A S substitutional on N (next to 5 Hf and 1 Zr) in Hf₅ZrC₃N₃ (Amm2, orthorhombic) (S doping level: 16.7%) was studied in DFT-LDA, where its DOS near E_F (about ±0.4 eV) equals 0.232 states/eV per atom.
Ca substituting for Ba (12-fold site) in Ba2SrIn (P4mm) (1 in 16) was studied in r2SCAN meta-GGA, where its DOS near E_F (about ±0.4 eV) equals 1.102 states/eV per atom.
Ni₂ZnPb₄ (C2/m, monoclinic) was studied in HISS, where its DOS near E_F (about ±0.4 eV) equals 0.339 states/eV per atom.
Within GGA-PBEsol, Pd on a lattice site in gray tin (tin) (1 in every 32 substituted) is found to have a DOS near E_F (about ±0.4 eV) of 0.263 states/eV per atom.
Within HSE06 hybrid DFT, Si substituting for Ga (8-fold site) in Y2Pt4NiGa3 (C222) (1 in 9) is found to have a DOS near E_F (about ±0.4 eV) of 0.400 states/eV per atom.
Within GGA-PBEsol, Sr3Ni4Sb4 (I-42m) is found to have a DOS near E_F (about ±0.4 eV) of 0.667 states/eV per atom.
Within optB88-vdW, an As substitutional on S (site 4 of 4) in Ta₂NbWS₈ (Pmm2, orthorhombic) (1 in every 32 substituted) is found to have a DOS near E_F (about ±0.4 eV) of 0.566 states/eV per atom.
A Sc substitutional on Ti in TiMnFe₄ (F4̄3m, cubic) (1 in every 4 substituted) was studied in AM05 (remark: doubtful), where its DOS near E_F (about ±0.4 eV) equals 0.907 states/eV per atom, its spin polarization near the Fermi level equals 17.85 %, its total spin moment m_s of the cell equals 41.34 μB and its highest spin moment of any atom equals 3.325 μB.
Within HISS, a Pb substitutional on Sn (site 3 of 4) in La₃Ru₂Sn₇ (P2/m, monoclinic) (1 in every 14 substituted) is found to have a DOS near E_F (about ±0.4 eV) of 0.464 states/eV per atom.
ErCo₂Si₂ (I4/mmm, tetragonal) was studied in HSE03, where its DOS near E_F (about ±0.4 eV) equals 0.264 states/eV per atom, its spin polarization near the Fermi level equals 0.84 % and its highest spin moment of any atom equals 3.016 μB.
A neutral Al antisite on the Rh site in Hf₂TiRh₂NiAl₃ (Amm2, orthorhombic) (calculated in a cell of 27 atoms) was studied in mBEEF, where its DOS near E_F (about ±0.4 eV) equals 0.423 states/eV per atom.
Ti₃Co₄Ge₄ (Immm, orthorhombic) was studied in SG4, where its DOS near E_F (about ±0.4 eV) equals 0.786 states/eV per atom.
Within BEEF-vdW, Ti₆V₂CN₃ (Cm, monoclinic) is found to have a DOS near E_F (about ±0.4 eV) of 0.670 states/eV per atom.
Within GGA-PBEsol, a Cu substitutional on Ni (next to 6 Au, 2 In and 3 Ni) in Ni₂AuIn₂ (P3m1, trigonal) (1 in every 12 substituted) is found to have a DOS near E_F (about ±0.4 eV) of 0.532 states/eV per atom.
The neutral K interstitial in tungsten diarsenide (C2/m, monoclinic) (calculated in a cell of 36 atoms) was studied in HSE06 hybrid DFT, where its DOS near E_F (about ±0.4 eV) equals 0.322 states/eV per atom.
Within GGA-PBEsol, Pd₃Au₃Ga₂ (P6̄2m, hexagonal) is found to have a DOS near E_F (about ±0.4 eV) of 0.368 states/eV per atom.
Ag₃In₄Sn (P3m1, trigonal) was studied in r²SCAN+SOC (remark: doubtful), where its DOS near E_F (about ±0.4 eV) equals 0.357 states/eV per atom.
Within GGA-PBEsol, diiron silicide (P6̄2m, hexagonal) is found to have a DOS near E_F (about ±0.4 eV) of 0.801 states/eV per atom, a spin polarization near the Fermi level of -47.14 % and a highest spin moment of any atom of 2.153 μB.
A Ti substitutional on Sc in YScRhNi (F4̄3m, cubic) (1 in every 8 substituted) was studied in r²SCAN+SOC, where its DOS near E_F (about ±0.4 eV) equals 0.629 states/eV per atom.
Within HSE12, a neutral Se interstitial in Ni₂Se₃ (R3̄c, rhombohedral) (calculated in a cell of 30 atoms) is found to have a DOS near E_F (about ±0.4 eV) of 0.428 states/eV per atom.
niobium nitride (Pm3̄m, cubic) was studied in rev-vdW-DF2, where its DOS near E_F (about ±0.4 eV) equals 0.727 states/eV per atom.
Hf₂Ta₅MoC₆ (P1, triclinic) was studied in r²SCAN+SOC, where its DOS near E_F (about ±0.4 eV) equals 0.263 states/eV per atom.
Within GGA-PBEsol, a Ni substitutional on Ti in C54 titanium disilicide (1 in every 12 substituted) is found to have a DOS near E_F (about ±0.4 eV) of 0.378 states/eV per atom.
Within r2SCAN meta-GGA, a Pd substitutional on Ag in PtAgCu₆ (P4/mmm, tetragonal) (1 in every 4 substituted) is found to have a DOS near E_F (about ±0.4 eV) of 0.285 states/eV per atom.
A neutral Cu vacancy (site 2 of 2) in Cu3SbSe4 (Pmn21) (32-atom cell) was studied in HSE06 hybrid DFT, where its DOS near E_F (about ±0.4 eV) equals 0.227 states/eV per atom.
Nb substituting for Sc (3-fold site) in Sc3C2Sb (P63/mmc) (1 in 18) was studied in GGA-PBEsol (remark: doubtful: the cells may differ in a second way, such as a distortion that only some of them made, so their differences needn't come from the stated change), where its DOS near E_F (about ±0.4 eV) equals 0.357 states/eV per atom.
A W substitutional on Bi (site 1 of 2) in InBi₄Te₇ (P3̄m1, trigonal) (W doping level: 8.33%) was studied in rVV10, where its DOS near E_F (about ±0.4 eV) equals 0.214 states/eV per atom.
Pd2CuSn (Fm-3m) was studied in SCAN+rVV10, where its DOS near E_F (about ±0.4 eV) equals 0.395 states/eV per atom.
Within SCAN, half-Heusler MgCuSb is found to have a DOS near E_F (about ±0.4 eV) of 0.131 states/eV per atom.
Within r²SCAN+SOC, Ba5Sr4 (I4/mmm) is found to have a DOS near E_F (about ±0.4 eV) of 1.419 states/eV per atom.
Within GGA-PBEsol, Re substituting for Si in TaSi2 (P3112) (1 in 18) is found to have a DOS near E_F (about ±0.4 eV) of 0.364 states/eV per atom.
PtNiRu₂ (P4mm, tetragonal) was studied in GGA-PBEsol (remark: doubtful), where its DOS near E_F (about ±0.4 eV) equals 1.167 states/eV per atom.